Computed values

tetradymite-type Sb2Te2Se in R-3m, rhombohedral by AM05 → longitudinal sound speed 2.66 km/s, transverse speed of sound 1.62 km/s, TD 160 K